{"formula": "cubic TaIr2In", "sg": "Fm-3m, #225", "xc": "DFT (PBEsol)", "ρ_calc [g cm⁻³]": 17.27, "average distance from each atom to its closest neighbor [angstrom]": 2.769, "unit cell dimension a [angstrom]": 6.395, "average distance from the Ir site to its 8 nearest neighbors [angstrom]": 2.769}
{"formula": "Hf2Cr3Mn", "sg": "R-3m", "xc": "PET-OMat-S (machine-learned potential)", "compression modulus [GPa]": 186}